Within r2SCAN meta-GGA, BiNbO4 (bismuth orthoniobate) in Cmc2_1 is found to have a total magnetic moment per atom of 0.0 μ_B/atom. Within rev-vdW-DF2, WBSe3 in R3m is found to have a total magnetic moment per atom of 0.0 μ_B/atom. Within r2SCAN+D4, ScTe3 in P3m1 is found to have a total magnetic moment per atom of 0.0 μ_B/atom. NiIn3 in Pnma was studied in r2SCAN meta-GGA, where its total magnetic moment per atom equals 0.0 μ_B/atom. CoNiBeB in F-43m was studied in r2SCAN meta-GGA, where its total magnetic moment per atom equals 0.0 μ_B/atom. ScZr2Ni2 in C2/m was studied in r2SCAN meta-GGA, where its total magnetic moment per atom equals 0.0 μ_B/atom. Nb2Ru in P-3m1 was studied in r2SCAN meta-GGA, where its total magnetic moment per atom equals 0.0 μ_B/atom. Within HSE06 hybrid DFT, Ni2CuGe3 in P6_3/mcm is found to have a total magnetic moment per atom of 0.1 μ_B/atom. Within r2SCAN meta-GGA, Th5N6F2 in R-3m is found to have a total magnetic moment per atom of 0.0 μ_B/atom. Ti12Co13ZnAl33 in P4/mmm was studied in r2SCAN meta-GGA, where its total magnetic moment per atom equals 0.0 μ_B/atom. Within r2SCAN+rVV10, Ga3AsSe3 in Pmm2 is found to have a total magnetic moment per atom of 0.0 μ_B/atom. Within DFT (PBEsol), Li2Cu12Ni2Te15 in Pm is found to have a total magnetic moment per atom of 0.0 μ_B/atom.